Simulation summary

BLYP run on trigonal Ir2SrO6 [P-31m, No. 162], shear strain of +1.8% between the [11-20] and [1-100] directions finished: density of states N(E) averaged over approximately E_F ± 0.2 eV = 0.871 states/eV per atom, degree of spin polarisation around E_F = 2.34 %, highest spin magnetic moment among all atomic sites = 0.175 μB
PET-OMat-S (machine-learned potential) run on orthorhombic Hg2MgSSe2 [Cmc21, No. 36] (remark: without LO-TO splitting) finished: highest Γ-point phonon frequency = 333 1/cm
rVV10 run on As3P [P-1] finished: volume = 24 A^3/atom
HSE run on tetragonal AlGaSc2N4 [P4/mmm, No. 123], at 2.5 gigapascals finished: a = 3.057 Å, lattice parameter c = 8.677 Å, density ρ = 4.968 g/cm³, mean nearest-neighbour distance = 2.130 Å, distance from nitrogen to the closest atom in its first coordination shell = 2.099 Å, longest center-to-vertex distance in the N coordination polyhedron = 2.239 Å
GGA-PBEsol run on tetragonal MoHf3N4 [I4/mmm, No. 139] finished: bulk modulus B = 296 GPa
HSE12s run on cubic Al2PtNi [Fm-3m, No. 225] finished: volume = 13 A^3/atom
DFT-LDA run on trigonal Zr2N2S [P-3m1, No. 164], -1.6% strain applied along the [0001] axis finished: computed E_g (direct) = 1.502 eV
MACE-MPA-0+D3(BJ) (machine-learned potential) run on Be2CdHgSe4 [I-4] finished: C44 = 37.34 GPa, Poisson's ratio (Hill) = 0.321, polycrystalline longitudinal elastic wave velocity v_l = 4.030 km s⁻¹, isotropic aggregate V_S = 2.070 km s⁻¹, Debye characteristic temperature from elastic data = 246.4 K
MACE-MPA-0 (machine-learned potential) run on MoVRuC [P-3m1] finished: enthalpy of formation = -0.2 eV/atom
DD-r2SCANH+SOC run on monoclinic HfSn2F8 [C2/m, No. 12] finished: computed E_g (direct) = 6.844 eV
OFR2 run on cubic antiperovskite Cu3PdN finished: enthalpy of formation = 0.0 eV/atom
SOGGA run on hexagonal YSi2, +1.6% strain applied along the [0001] axis (remark: doubtful) finished: E_strained − E_unstrained = 2.013 meV per atom
WC run on Ti2NbMoSi4 [Pmm2] finished: density of states N(E) averaged over approximately E_F ± 0.2 eV = 0.555 states/eV per atom
GGA-PBEsol run on trigonal Ba3O2S [P-3m1, No. 164] finished: volume = 24 A^3/atom
GGA-PBEsol run on tetragonal Li4IClBr2 [I-4, No. 82] finished: enthalpy of formation = -1.6 eV/atom
HSE run on rhombohedral Pd3Mo [R-3m, No. 166] (remark: without LO-TO splitting) finished: highest Γ-point phonon frequency = 247 1/cm